Computed values

Ge5Si7 (Cm) | GGA-PBE (remark: doubtful: it includes the strain energy of another functional's geometry) | enthalpy of formation 0.02 eV atom⁻¹
Al1 C2 Nb1 Ti2 (P3m1) | SevenNet-0 (machine-learned potential) | enthalpy of formation -0.77 eV atom⁻¹
Ga3Al3NSb5 (Pmm2) | LDA | enthalpy of formation -0.02 eV atom⁻¹
As2 In5 N1 P2 (R3m) | PET-MAD-S 1.6 (machine-learned potential) | enthalpy of formation -0.20 eV atom⁻¹
Ag2 Li2 Nb1 O12 Ta3 (R3) | SevenNet-0 (machine-learned potential) | enthalpy of formation -2.31 eV atom⁻¹
Nb1 Si4 Ta1 Zr2 (Pmmm) | LAK (remark: doubtful: it includes the strain energy of another functional's geometry) | enthalpy of formation -0.29 eV atom⁻¹
In1 La2 Ni1 Sb4 (P-4m2) | GGA-PBEsol | enthalpy of formation -0.66 eV atom⁻¹
Hf3 Te4 (R-3m) | PBE+D3(BJ) | enthalpy of formation -0.53 eV atom⁻¹
NiAuIn2 (C2/m) | r²SCAN | enthalpy of formation -0.20 eV atom⁻¹
Ge1 Hf2 O8 Zr1 (C2/m) | r2SCAN+rVV10 (remark: doubtful: it includes the strain energy of another functional's geometry) | enthalpy of formation -3.19 eV atom⁻¹
Cu1 Mg1 Ni1 (P3m1) | GGA-PBEsol | enthalpy of formation 0.13 eV atom⁻¹
S6 Sn2 V1 (P-3m1) | rev-vdW-DF2 | enthalpy of formation -0.61 eV atom⁻¹
Sr2NiTaO6 (Fm-3m) | PBE+U | enthalpy of formation -2.83 eV atom⁻¹
C2 Si1 V1 (P3m1) | AM05 | enthalpy of formation 0.03 eV atom⁻¹
ordered PbGe0.5Sn0.5 (P3m1) | GGA-PBE | enthalpy of formation 0.22 eV atom⁻¹
Na1 Nb1 O2 (R-3m) | optB88-vdW (remark: doubtful: it includes the strain energy of another functional's geometry) | enthalpy of formation -2.34 eV atom⁻¹
ditungsten carbide (P-31m) | PET-OMAD-S (machine-learned potential) | enthalpy of formation -0.07 eV atom⁻¹ [measured: W2C (phase not stated): formation enthalpy -6.3 kcal/mol, or -0.0911 eV/atom (298 K, combustion calorimetry)]
NbMoCo6 (P-6m2) | BLYP (remark: doubtful: it includes the strain energy of another functional's geometry) | enthalpy of formation -0.11 eV atom⁻¹
Hf1 Mg1 O12 Sc6 (C2) | r²SCAN (remark: doubtful: it includes the strain energy of another functional's geometry) | enthalpy of formation -3.57 eV atom⁻¹
Al6 Ir1 (I4/mmm) | GGA-PBE | enthalpy of formation -0.27 eV atom⁻¹
Ca1 N1 Te3 (R-3) | vdW-DF-cx (remark: doubtful: it includes the strain energy of another functional's geometry) | enthalpy of formation -0.18 eV atom⁻¹
cubic dicalcium germanide | LDA | enthalpy of formation -0.63 eV atom⁻¹
Mo1 Ni1 Pt1 (Imm2) | PET-OMat-S (machine-learned potential) | enthalpy of formation -0.26 eV atom⁻¹
SnCSe4 (C2/m) | GGA-PBE (remark: doubtful: it includes the strain energy of another functional's geometry) | enthalpy of formation 0.33 eV atom⁻¹
H3 K1 Mn1 (Pm-3m) | PET-OMat-S (machine-learned potential) | enthalpy of formation 0.00 eV atom⁻¹
Ga1 In1 P1 Sb1 (Pmm2) | r²SCAN (remark: doubtful: it includes the strain energy of another functional's geometry) | enthalpy of formation -0.27 eV atom⁻¹
copper(II) selenide (F-43m) | GGA-PBEsol | enthalpy of formation -0.11 eV atom⁻¹ [measured: CuSe (P63/mmc): formation enthalpy -39.5 kJ/mol (298 K)]
Mo1 S1 Se3 Ti1 (P3m1) | PBE+D3(BJ) | enthalpy of formation -0.91 eV atom⁻¹
BeCdZnTe3 (P3m1) | RPBE+D3 (remark: doubtful: it includes the strain energy of another functional's geometry) | enthalpy of formation -0.31 eV atom⁻¹
MnCd3 (P4/mmm) | PET-OMat-S (machine-learned potential) (remark: doubtful: it relaxed to a cell whose proportions differ from the given one's by over 8%) | enthalpy of formation 0.16 eV atom⁻¹
ordered Al0.5In0.5As (P3m1) | GGA-PBE (remark: doubtful: it includes the strain energy of another functional's geometry) | enthalpy of formation -0.14 eV atom⁻¹
Cr1 Hf1 O6 Sr2 (P4/mmm) | GGA-PBEsol | enthalpy of formation -2.95 eV atom⁻¹